First-principles data

- Ca4ZnO5 (space group R-3m), temperature: 300: Boltzmann equation in PET-MAD, on a structure that the potential relaxed and DFT didn't κC/(κP + κC) at 300 K (phonon BTE, ML potential) 25.00 %, relative weight of the four-phonon channel in the scattering of phonons that carry heat, from MLIP-based Boltzmann transport at 300 K 18.0 %, MLIP-BTE mean free path Λ50 at 50% thermal conductivity accumulation at 300 K 2.0 nm, a-axis lattice thermal conductivity at 300 K (BTE, machine-learned potential) 3.29 W/(m·K), κph,b (300 K, MLIP + BTE) 3.29 W/(m·K), c-axis κ_lat at 300 K from Boltzmann transport with a machine-learned force field 1.60 W/(m·K)
- NiO₁₀Te₂V₂ (space group P1̄, triclinic): HSE06, on the structure from r2SCAN high-frequency dielectric constant 5.27
- CNTi₂ (space group R3̄m, rhombohedral): r2SCAN meta-GGA volume per atom 9.8 Å3/atom
- La2NiN (space group Cmcm), (130) surface, no spin: r2SCAN meta-GGA work function φ 2.87 eV